- H4MgN2 (space group I-42d, no. 122): r²SCAN+rVV10 formation energy per atom -0.6 eV/atom
- EuGaHSi (space group P3m1, no. 156): r²SCAN formation energy per atom -0.5 eV/atom